| Formula | Space group | System | measured | Functional | E_vac − EF [eV] |
|---|---|---|---|---|---|
| Sc3SiN2 (21-30) | P63/mmc | - | - | r²SCAN | 2.39 |
| Sr2Rh2Zn (011) | Immm | - | - | r²SCAN | 2.71 |
| Sc2MgO | P63/mmc | (10-13) surface | - | r2SCAN+rVV10 | 3.53 |
| TiAsTe (010) | Immm | - | - | r2SCAN+rVV10 | 5.00 |
| TiNbTc2 | Fm-3m | (210) surface | - | r2SCAN+rVV10 | 4.08 |
| V4InGaC2 (0001) | P-6m2 | - | - | r²SCAN | 4.42 |
| ZrAu3 (001) | Pmmn | - | - | r²SCAN | 4.56 |
| NdPt3 (210) | Pm-3m | - | - | LDA | 4.22 |
| Th5Pd2 (20-1) | C2/c | - | - | LDA | 3.71 |
| zincblende GaBi (100) | - | - | - | r2SCAN+rVV10 | 4.30 |
| B1 LaS (100) | - | - | LaS (phase not stated): work function = 3.73 eV (1500 K, thermionic emission) | r²SCAN | 2.07 |
| ZrOsSi (101) | Pnma | - | - | r²SCAN | 3.57 |
| MgHf2Ni9 | R-3m | (10-11) surface | - | r²SCAN | 4.07 |
| MoPt2-type VPt2 (015) | - | - | - | r²SCAN | 4.93 |
| Ta3Nb2Ru (011) | Imma | - | - | r²SCAN | 3.99 |
| Hf3OsCu2 (113) | P4/mmm | - | - | r²SCAN | 3.45 |